Simulation summary

According to scalar-relativistic r²SCAN, a pair of neutral Ti and Hg atoms in vacuum (interaction energy as a fraction of the bare internuclear repulsion, lowest state identified) (remark: not checked against measurements; r2SCAN's free Ti atom has a configuration that isn't the lowest in CCSD(T)) has a screening function at an interatomic distance of 1.6 Å of 0.000970, a screening function at an interatomic distance of 1.8 Å of 0.000488, a screening function at an interatomic distance of 2 Å of 0.000221, a screening function at an interatomic distance of 2.2 Å of 7.58e-05, a screening function at an interatomic distance of 2.4 Å of 6.37e-08 and a screening function at an interatomic distance of 2.6 Å of -3.53e-05.
At the HISS level, Cl_O in amorphous In-Ga-Zn-O (In:Ga:Zn = 1:1:4) (O site with d(O–Ga) = 1.84 Å, d(O–Zn) = 1.99, 2.25 Å and d(O–In) = 2.18 Å in the defect-free cell, εF at CBM, μ = ½E(Cl2) and ½E(O2)) (remark: a learned potential made the glass; not checked against measurements; one site in one model) shows a ΔEf (charge +1) of 2.47 eV and a ΔEf (charge -1) of 2.76 eV.